We ran r2SCAN on ZrCr2MnO8 (space group No. 8) and found that its volumetric mass density is 4.423 g/cm3, its mean nearest-neighbour (NN) spacing is 1.836 Å, its a-axis lattice constant is 12.22 Å, its unit cell dimension b is 3.801 Å, its lattice parameter c is 6.381 Å and its conventional unit-cell parameter β is 106.6 °.